First-principles data

With r²SCAN, we obtain for C diffusion in bulk fcc Au (remark: this method missed its lab check) a migration barrier of interstitial C of 0.52 eV.